Computed values

We ran r2SCAN+rVV10 on monoclinic Na2In2SeS3 (C2, #5) and found that its C46 is 6.9 GPa.
When triclinic Ba4Bi3F17 (P1, #1) is calculated with r²SCAN, the C11 is 112 GPa, the C12 is 50.9 GPa, the C13 is 55.7 GPa, the C22 is 107 GPa, the C23 is 50.1 GPa and the C33 is 102 GPa.
When orthorhombic Ba4AsS2 (Cmcm, #63) is calculated with r2SCAN+rVV10, the C44 is 11.6 GPa, the C55 is 19.8 GPa and the C66 is 29.1 GPa.
When monoclinic VAu (C2/m, #12) is calculated with r²SCAN, the C46 is -4.6 GPa.